First-principles data

| Formula | Symmetry | System | Functional | Computed energy band gap [eV] | expt. |
|---|---|---|---|---|---|
| zincblende scandium mononitride | F$\bar{4}$3m, #216 | - | AM05 | 2.39 | ScN (Fm-3m): band gap = 0.9 eV |
| YPdAuIn | F-43m | (110) surface, 9.6 Å film | vdW-DF3-opt2 | 0.00 | - |
| Ca2GeS4 | Fddd | (010) surface, 12.1 Å film | DFT-LDA | 2.09 | - |
| (110) MgHfPt$_2$Bi$_2$ surface | I$\bar{4}$2d, #122 | 6.8 Å film | HSE06 hybrid DFT | 0.00 | - |
| (110) BaCuGa$_2$ surface | Cmcm, #63 | 7.8 Å film | HSE12s | 0.00 | - |
| AuCoF6 | P-1 | - | r2SCAN meta-GGA | 1.20 | - |
| MgZn2SSe2 | I-4m2 | (100) surface, 6.0 Å film | r2SCAN meta-GGA | 2.64 | - |
| HfTiNb$_2$Co$_2$Si$_4$ | Cm, #8 | - | HSE06 hybrid DFT | 0.00 | - |